| Compound | Symmetry | Method | Volume [Å³/atom] |
|---|---|---|---|
| Ga2PAs | P3m1 | PBE | 22.2 |
| LiInW2O6 | Fm-3m | PBEsol | 12.0 |